Calculations on triclinic Sc13Ag13S2O24 (space group P-1) (far pair) with PBEsol yield an energy change ΔE on forming the pair from isolated defects of -0.373 eV.
With PBEsol+DMFT, we obtain for Cu on the Ti site in columbite titania (12.5% Cu) a largest paramagnetic-state d-shell local moment at long times of 0.379 Bohr magnetons and a highest instantaneous on-site magnetic moment of the d electrons of 0.985 Bohr magnetons.
With r2SCAN+SOC, we obtain for orthorhombic TiRuSi (space group Pnma) a DOS within ~0.4 eV of E_F of 0.444 states/eV per atom.
With PBEsol, we obtain for the neutral As vacancy (next to 2 Al and 2 In) in orthorhombic ordered In0.25Ga0.5Al0.25As (space group Pmm2) (32-atom cell) (remark: doubtful: the moment doesn't fit the electron count, so bands are partly filled on this k-mesh) a net spin magnetization integrated over the cell of 0.704 Bohr magnetons and a highest spin magnetic moment among all atomic sites of 0.069 Bohr magnetons.